Computed values

crystal	space group	method	calculated band gap [eV]	measured
CaMg7SeSTe6	Pm	HSE	3.12	-
BaCaSb2N2	P-4m2	MS-PBEl	0.00	-
Ti2InN	R3m	HSE	0.00	Ti2InN (Cr2AlC type, P63/mmc): band gap = 0 eV (a metal, no gap)
TaSi2C3	P3m1	MS2	0.00	-